Computed values

crystal	space group	method	result
Er6Ni5Si5I	P-6m2	DFT (r2SCAN)	ρ 8.13 g/cm³; E_compound − E_competing phases 9 meV/atom; N(EF) 0.50 per eV per atom
Zn2As2O7	Fdd2	DFT (r2SCAN)	ρ 4.85 g/cm³; E_compound − E_competing phases 3 meV/atom; cohesive energy per atom 4.08 eV atom⁻¹
LiHgZn7GaSe2S8	P21	r2SCAN+rVV10	ρ 4.64 g/cm³; cohesive energy per atom 3.25 eV atom⁻¹
orthorhombic zinc vanadium oxide (ZnV3O8)	Ima2, orthorhombic	r2SCAN+U	ρ 3.88 g/cm³; E_compound − E_competing phases 9 meV/atom
orthorhombic sodium lanthanum hafnium oxide (NaLaHf2O6)	Pmn21, orthorhombic	DFT (r2SCAN)	ρ 7.72 g/cm³; E_compound − E_competing phases 19 meV/atom; cohesive energy per atom 7.00 eV atom⁻¹
tetragonal rubidium magnesium phosphide (RbMgP)	P4/nmm, tetragonal	DFT (r2SCAN)	ρ 2.91 g/cm³; E_compound − E_competing phases -116 meV/atom; cohesive energy per atom 2.73 eV atom⁻¹
orthorhombic lutetium yttrium bismuth oxide (LuY2BiO7)	Cmcm, orthorhombic	DFT (r2SCAN)	ρ 7.45 g/cm³; cohesive energy per atom 6.10 eV atom⁻¹
rhombohedral calcium palladium silicide (Ca2Pd6Si)	R-3m, rhombohedral	DFT (LDA)	ρ 8.36 g/cm³; E_compound − E_competing phases -20 meV/atom; N(EF) 0.21 per eV per atom